Calculated properties

HfSeTe (space group P3m1, No. 156), neutral Hf vacancy defect (next to 6 Se), 36-atom cell, from the pure elements | DFT (LDA) (remark: doubtful: it includes the strain energy of another functional's geometry) | formation energy 6.61 eV
ZrCo2 (space group Fd-3m), neutral Co-on-Zr antisite, 24-atom cell, Zr-rich | SevenNet-l3i5 (machine-learned potential) | formation energy 1.60 eV
PtCu2 (space group I4/mmm, No. 139), neutral Pt antisite on the Cu site, 27-atom cell, Pt-rich | DFT-r2SCAN | formation energy -0.19 eV
Ga2AlAs3 (space group P3m1, No. 156), neutral As antisite on the Al site, 24-atom cell, from the pure elements | revPBE+D3(BJ) (remark: doubtful: it includes the strain energy of another functional's geometry) | formation energy 2.10 eV
titanium mononitride, neutral N vacancy defect, 32-atom cell, Ti-rich | PET-MAD-S 1.6 (machine-learned potential) | formation energy -1.38 eV
YScInN3 (space group I4mm), neutral Sc vacancy, 30-atom cell, from the pure elements | DFT-r2SCAN | formation energy 9.38 eV
ZnSiO3 (space group P-1), neutral O vacancy (site 2 of 3), 30-atom cell, from the pure elements | MACE-MPA-0 (machine-learned potential) (remark: doubtful: it relaxed to a cell whose proportions differ from the given one's by over 8%) | formation energy 5.30 eV
Ag3IBr2 (space group P-3m1), neutral Ag vacancy (next to 6 Br), 24-atom cell, from the pure elements | DFT-PBE | formation energy 0.23 eV
Be4HfTi3Si4 (space group P2/m, No. 10), neutral Si vacancy defect (site 2 of 2), 24-atom cell, from the pure elements | DFT-PBEsol | formation energy 3.10 eV
Pb3CdSe2Te2 (space group R-3m, No. 166), neutral Pb antisite on the Cd site, 32-atom cell, from the pure elements | DFT (LDA) | formation energy -0.05 eV
Cu2InAlO4 (space group P-3m1, No. 164), neutral O vacancy defect (next to 3 Al and 1 Cu), 32-atom cell, from the pure elements | DFT-PBEsol (remark: doubtful: it includes the strain energy of another functional's geometry) | formation energy 5.43 eV
gamma-TiCu (space group P4/nmm), neutral Cu vacancy, 32-atom cell, Ti-rich | DFT (LDA) (remark: doubtful: it includes the strain energy of another functional's geometry) | formation energy 1.42 eV
GeSi2 (space group Pm), neutral Ge vacancy (site 2 of 4), 24-atom cell, Si-rich | DFT-PBE | formation energy 3.26 eV
SnSiGe2 (space group P-4m2), neutral Sn vacancy, 32-atom cell, from the pure elements | WC (remark: doubtful: it includes the strain energy of another functional's geometry) | formation energy 1.65 eV
GaAlNAs (space group P3m1), neutral Ga vacancy (4-fold site), 32-atom cell, from the pure elements | DFT-PBEsol | formation energy -0.07 eV
Li3BS3 (space group Pnma), neutral S vacancy (site 2 of 2), 28-atom cell, from the pure elements | WC (remark: doubtful: it includes the strain energy of another functional's geometry) | formation energy 3.87 eV